Computed values

According to HSE06, oxygen interstitial near the heterointerface of an amorphous HfO2 film on amorphous Al2O3 (5.5 Å from interface 1 in a-Al2O3, coordinated by 1 Al and 1 O in the +1 charge state and by 3 Al in the -2 charge state) (remark: one site in one model; a metastable level; not converged with the cell's size; this method missed its lab check; includes rebonding) has an ε_vert(-1→-2) − E_VBM(a-HfO2) of 3.99 eV, a lattice relaxation energy following the vertical -1 → -2 transition of 2.32 eV and a mass-weighted displacement ΔQ between charge states -1 and -2 of 5.3 amu^½ Å.